HSE06 gives triclinic NaKS₂O₇ [P1] a calculated direct gap Eg^dir of 7.28 eV.
HSE06 predicts that monoclinic silver cadmium oxide Ag₂CdO₄ [P2/c] has a calculated direct gap Eg^dir of 1.88 eV.